Calculations on an isolated neutral F–Y atom pair (in the lowest electronic state located) with scalar-relativistic r2SCAN yield an E_HOMO at R = 0.45 Å of -4.81 eV, an E_HOMO at R = 0.5 Å of -4.57 eV, an E_HOMO at R = 0.6 Å of -3.82 eV, an E_HOMO at R = 0.7 Å of -2.17 eV, an E_HOMO at R = 0.8 Å of -2.70 eV and an E_HOMO at R = 0.9 Å of -2.75 eV. Calculations on an isolated neutral Ca–Sc atom pair (in the lowest electronic state located) with scalar-relativistic r2SCAN yield an E_HOMO at R = 0.2 Å of -6.70 eV, an E_HOMO at R = 0.25 Å of -4.91 eV, an E_HOMO at R = 0.3 Å of -4.49 eV, an E_HOMO at R = 0.35 Å of -4.57 eV, an E_HOMO at R = 0.4 Å of -3.24 eV and an E_HOMO at R = 0.45 Å of -5.08 eV. With scalar-relativistic r2SCAN, we obtain for a system of two uncharged Na atoms in free space (in the lowest electronic state located) an E_HOMO at R = 0.35 Å of -5.92 eV, an E_HOMO at R = 0.4 Å of -5.78 eV, an E_HOMO at R = 0.45 Å of -5.75 eV, an E_HOMO at R = 0.5 Å of -5.47 eV, an E_HOMO at R = 0.6 Å of -4.83 eV and an E_HOMO at R = 0.7 Å of -4.07 eV. With scalar-relativistic r2SCAN, we obtain for an isolated neutral Mn–Te atom pair (in the lowest electronic state located) an E_HOMO at R = 0.7 Å of -5.08 eV, an E_HOMO at R = 0.8 Å of -4.21 eV, an E_HOMO at R = 0.9 Å of -5.87 eV, an E_HOMO at R = 1 Å of -5.22 eV, an E_HOMO at R = 1.1 Å of -5.11 eV and an E_HOMO at R = 1.2 Å of -4.89 eV. With scalar-relativistic r2SCAN, we obtain for an isolated neutral P–Lu atom pair (in the lowest electronic state located) an E_HOMO at R = 0.25 Å of -4.49 eV, an E_HOMO at R = 0.3 Å of -5.10 eV, an E_HOMO at R = 0.35 Å of -4.90 eV, an E_HOMO at R = 0.4 Å of -3.68 eV, an E_HOMO at R = 0.45 Å of -4.15 eV and an E_HOMO at R = 0.5 Å of -3.69 eV. With scalar-relativistic r2SCAN, we obtain for an isolated neutral Ga–Te atom pair (in the lowest electronic state located) an E_HOMO at R = 0.3 Å of -2.44 eV, an E_HOMO at R = 0.35 Å of -2.46 eV, an E_HOMO at R = 0.45 Å of -2.60 eV, an E_HOMO at R = 0.5 Å of -2.80 eV, an E_HOMO at R = 0.6 Å of -2.52 eV and an E_HOMO at R = 0.7 Å of -2.29 eV. With scalar-relativistic r2SCAN, we obtain for an isolated neutral Al–Si atom pair (in the lowest electronic state located) an E_HOMO at R = 1.5 Å of -5.55 eV, an E_HOMO at R = 1.6 Å of -5.29 eV, an E_HOMO at R = 1.8 Å of -4.88 eV, an E_HOMO at R = 2 Å of -4.83 eV and an E_HOMO at R = 2.2 Å of -4.98 eV. Calculations on an isolated neutral Nb–Bi atom pair (in the lowest electronic state located) with scalar-relativistic r2SCAN yield an E_HOMO at R = 0.9 Å of -4.45 eV, an E_HOMO at R = 1 Å of -4.36 eV, an E_HOMO at R = 1.1 Å of -4.05 eV, an E_HOMO at R = 1.2 Å of -3.55 eV, an E_HOMO at R = 1.3 Å of -4.12 eV and an E_HOMO at R = 1.4 Å of -3.49 eV. Calculations on an isolated neutral N–Sr atom pair (in the lowest electronic state located) with scalar-relativistic r2SCAN yield an E_HOMO at R = 0.15 Å of -4.40 eV, an E_HOMO at R = 0.2 Å of -4.42 eV, an E_HOMO at R = 0.25 Å of -3.25 eV, an E_HOMO at R = 0.3 Å of -4.38 eV, an E_HOMO at R = 0.35 Å of -4.51 eV and an E_HOMO at R = 0.4 Å of -3.93 eV. Calculations on an isolated neutral Cl–Ca atom pair (in the lowest electronic state located) with scalar-relativistic r2SCAN yield an E_HOMO at R = 0.15 Å of -6.17 eV, an E_HOMO at R = 0.2 Å of -4.96 eV, an E_HOMO at R = 0.25 Å of -4.02 eV, an E_HOMO at R = 0.3 Å of -3.27 eV, an E_HOMO at R = 0.35 Å of -2.90 eV and an E_HOMO at R = 0.4 Å of -1.43 eV. With scalar-relativistic r2SCAN, we obtain for an isolated neutral P–Ni atom pair (in the lowest electronic state located) an E_HOMO at R = 1.1 Å of -5.49 eV, an E_HOMO at R = 1.2 Å of -5.19 eV, an E_HOMO at R = 1.3 Å of -5.04 eV, an E_HOMO at R = 1.4 Å of -4.96 eV, an E_HOMO at R = 1.5 Å of -4.92 eV and an E_HOMO at R = 1.6 Å of -4.92 eV. Calculations on an isolated neutral Li–Cl atom pair (in the lowest electronic state located) with scalar-relativistic r2SCAN yield an E_HOMO at R = 0.05 Å of -3.54 eV, an E_HOMO at R = 0.07 Å of -3.37 eV, an E_HOMO at R = 0.1 Å of -2.00 eV, an E_HOMO at R = 0.125 Å of -2.60 eV, an E_HOMO at R = 0.15 Å of -2.69 eV and an E_HOMO at R = 0.2 Å of -1.63 eV. Calculations on an isolated neutral O–Ba atom pair (in the lowest electronic state located) with scalar-relativistic r2SCAN yield an E_HOMO at R = 0.5 Å of -3.00 eV, an E_HOMO at R = 0.6 Å of -3.56 eV, an E_HOMO at R = 0.7 Å of -3.43 eV, an E_HOMO at R = 0.8 Å of -3.16 eV, an E_HOMO at R = 0.9 Å of -2.83 eV and an E_HOMO at R = 1 Å of -2.84 eV. Calculations on an isolated pair of neutral Kr and Au atoms (lowest electronic state found) with scalar-relativistic r2SCAN yield an E_HOMO at R = 1.4 Å of -3.60 eV, an E_HOMO at R = 1.5 Å of -3.73 eV, an E_HOMO at R = 1.6 Å of -3.88 eV, an E_HOMO at R = 1.8 Å of -4.20 eV, an E_HOMO at R = 2 Å of -4.57 eV and an E_HOMO at R = 2.2 Å of -4.93 eV. With scalar-relativistic r2SCAN, we obtain for an isolated neutral Al–Cs atom pair (in the lowest electronic state located) an E_HOMO at R = 0.25 Å of -2.92 eV, an E_HOMO at R = 0.3 Å of -2.30 eV, an E_HOMO at R = 0.35 Å of -2.49 eV, an E_HOMO at R = 0.4 Å of -2.73 eV, an E_HOMO at R = 0.45 Å of -2.44 eV and an E_HOMO at R = 0.5 Å of -3.22 eV. With scalar-relativistic r2SCAN, we obtain for an isolated neutral Xe–La atom pair (in the lowest electronic state located) an E_HOMO at R = 3.75 Å of -2.82 eV. Calculations on an isolated neutral Cd–Cs atom pair (in the lowest electronic state located) with scalar-relativistic r2SCAN yield an E_HOMO at R = 1.4 Å of -2.55 eV, an E_HOMO at R = 1.5 Å of -2.53 eV, an E_HOMO at R = 1.6 Å of -2.49 eV, an E_HOMO at R = 1.8 Å of -2.37 eV, an E_HOMO at R = 2 Å of -2.22 eV and an E_HOMO at R = 2.2 Å of -2.07 eV. Calculations on an isolated neutral Be–Bi atom pair (in the lowest electronic state located) with scalar-relativistic r2SCAN yield an E_HOMO at R = 1 Å of -6.35 eV, an E_HOMO at R = 1.1 Å of -6.25 eV, an E_HOMO at R = 1.2 Å of -6.09 eV, an E_HOMO at R = 1.3 Å of -5.88 eV, an E_HOMO at R = 1.4 Å of -5.65 eV and an E_HOMO at R = 1.5 Å of -5.65 eV. With scalar-relativistic r2SCAN, we obtain for an isolated pair of neutral Pd and I atoms (lowest electronic state found) an E_HOMO at R = 0.8 Å of -1.70 eV, an E_HOMO at R = 0.9 Å of -1.70 eV, an E_HOMO at R = 1 Å of -3.78 eV, an E_HOMO at R = 1.1 Å of -5.25 eV, an E_HOMO at R = 1.2 Å of -5.84 eV and an E_HOMO at R = 1.3 Å of -5.76 eV. Calculations on an isolated neutral Be–Ca atom pair (in the lowest electronic state located) with scalar-relativistic r2SCAN yield an E_HOMO at R = 0.7 Å of -4.37 eV, an E_HOMO at R = 0.8 Å of -4.27 eV, an E_HOMO at R = 0.9 Å of -4.07 eV, an E_HOMO at R = 1 Å of -3.91 eV, an E_HOMO at R = 1.1 Å of -3.80 eV and an E_HOMO at R = 1.2 Å of -3.74 eV. With scalar-relativistic r2SCAN, we obtain for a system of two uncharged Be atoms in free space (in the lowest electronic state located) an E_HOMO at R = 0.25 Å of -8.76 eV, an E_HOMO at R = 0.3 Å of -8.07 eV, an E_HOMO at R = 0.35 Å of -7.57 eV, an E_HOMO at R = 0.4 Å of -7.21 eV, an E_HOMO at R = 0.45 Å of -6.92 eV and an E_HOMO at R = 0.5 Å of -6.70 eV. With scalar-relativistic r2SCAN, we obtain for an isolated neutral Li–Pt atom pair (in the lowest electronic state located) an E_HOMO at R = 0.4 Å of -3.34 eV, an E_HOMO at R = 0.45 Å of -3.41 eV, an E_HOMO at R = 0.5 Å of -3.48 eV, an E_HOMO at R = 0.6 Å of -3.62 eV, an E_HOMO at R = 0.7 Å of -3.77 eV and an E_HOMO at R = 0.8 Å of -3.93 eV. Calculations on an isolated pair of neutral Li and Pd atoms (lowest electronic state found) with scalar-relativistic r2SCAN yield an E_HOMO at R = 0.1 Å of -3.16 eV, an E_HOMO at R = 0.125 Å of -3.17 eV, an E_HOMO at R = 0.15 Å of -3.17 eV, an E_HOMO at R = 0.2 Å of -3.19 eV, an E_HOMO at R = 0.25 Å of -3.28 eV and an E_HOMO at R = 0.3 Å of -3.39 eV. With scalar-relativistic r2SCAN, we obtain for an isolated neutral K–Tl atom pair (in the lowest electronic state located) an E_HOMO at R = 0.7 Å of -3.62 eV, an E_HOMO at R = 0.8 Å of -3.55 eV, an E_HOMO at R = 0.9 Å of -3.64 eV, an E_HOMO at R = 1 Å of -3.73 eV, an E_HOMO at R = 1.1 Å of -3.75 eV and an E_HOMO at R = 1.2 Å of -3.68 eV. With scalar-relativistic r2SCAN, we obtain for an isolated neutral Ca–W atom pair (in the lowest electronic state located) an E_HOMO at R = 2.2 Å of -2.92 eV, an E_HOMO at R = 2.4 Å of -3.38 eV and an E_HOMO at R = 2.6 Å of -3.43 eV. With scalar-relativistic r2SCAN, we obtain for an isolated neutral H–Ni atom pair (in the lowest electronic state located) an E_HOMO at R = 0.25 Å of -5.64 eV, an E_HOMO at R = 0.3 Å of -5.68 eV, an E_HOMO at R = 0.35 Å of -5.74 eV, an E_HOMO at R = 0.4 Å of -5.79 eV, an E_HOMO at R = 0.45 Å of -5.84 eV and an E_HOMO at R = 0.5 Å of -5.87 eV. With scalar-relativistic r2SCAN, we obtain for an isolated pair of neutral He and Fe atoms (lowest electronic state found) an E_HOMO at R = 0.6 Å of -5.45 eV, an E_HOMO at R = 0.7 Å of -5.52 eV, an E_HOMO at R = 0.8 Å of -4.86 eV, an E_HOMO at R = 0.9 Å of -4.60 eV, an E_HOMO at R = 1 Å of -4.39 eV and an E_HOMO at R = 1.1 Å of -4.23 eV. Calculations on an isolated neutral Ag–Os atom pair (in the lowest electronic state located) with scalar-relativistic r2SCAN yield an E_HOMO at R = 0.4 Å of -4.85 eV, an E_HOMO at R = 0.45 Å of -3.68 eV, an E_HOMO at R = 0.5 Å of -4.86 eV, an E_HOMO at R = 0.6 Å of -5.11 eV, an E_HOMO at R = 0.7 Å of -5.00 eV and an E_HOMO at R = 0.8 Å of -4.96 eV. Calculations on an isolated neutral Zr–Mo atom pair (in the lowest electronic state located) with scalar-relativistic r2SCAN yield an E_HOMO at R = 1.3 Å of -3.92 eV, an E_HOMO at R = 1.4 Å of -3.29 eV, an E_HOMO at R = 1.5 Å of -2.87 eV, an E_HOMO at R = 1.6 Å of -2.61 eV, an E_HOMO at R = 1.8 Å of -3.61 eV and an E_HOMO at R = 2 Å of -3.92 eV. Calculations on an isolated neutral N–Al atom pair (in the lowest electronic state located) with scalar-relativistic r2SCAN yield an E_HOMO at R = 0.3 Å of -8.52 eV, an E_HOMO at R = 0.35 Å of -7.63 eV, an E_HOMO at R = 0.4 Å of -6.78 eV, an E_HOMO at R = 0.45 Å of -6.20 eV, an E_HOMO at R = 0.5 Å of -5.87 eV and an E_HOMO at R = 0.6 Å of -5.66 eV. Calculations on an isolated neutral Cl–Mo atom pair (in the lowest electronic state located) with scalar-relativistic r2SCAN yield an E_HOMO at R = 0.25 Å of -4.27 eV, an E_HOMO at R = 0.3 Å of -4.77 eV, an E_HOMO at R = 0.35 Å of -5.02 eV, an E_HOMO at R = 0.4 Å of -4.35 eV, an E_HOMO at R = 0.45 Å of -4.30 eV and an E_HOMO at R = 0.5 Å of -4.50 eV. Calculations on an isolated neutral Ni–Ag atom pair (in the lowest electronic state located) with scalar-relativistic r2SCAN yield an E_HOMO at R = 0.3 Å of -5.64 eV, an E_HOMO at R = 0.35 Å of -3.50 eV, an E_HOMO at R = 0.4 Å of -5.23 eV, an E_HOMO at R = 0.45 Å of -5.13 eV, an E_HOMO at R = 0.5 Å of -5.39 eV and an E_HOMO at R = 0.6 Å of -5.17 eV.